{"compound": "AgCuO₂", "space_group": "P2₁/c, #14", "system": "[100]–[010] shear strain: +5.4%", "method": "vdW-DF-cx", "strain-induced change in total energy [meV atom⁻¹]": 3.922, "shear stress τ [GPa]": 2.083}